Calculated properties

Task: estimate the r2SCAN+rVV10 result for the reaction Ru(cymene)(chd) → C16H21Ru* + H* (by C-H scission; Ru(cymene)(chd) = (1,3-cyclohexadiene)(p-cymene)ruthenium) at a full inhibitor layer of bis(dimethylamino)dimethylsilane (bound by SiMe2(NMe2)2 → SiC6H17N2* + ½ H2; 1.9 per nm²), less one molecule per cell, on bare Ru(0001) (1.57 nm² cell) (remark: not checked against measurements; a spectator ligand has slipped on or left its metal).
Answer: final-state energy with products adsorbed, relative to reactants at infinite separation -1.72 eV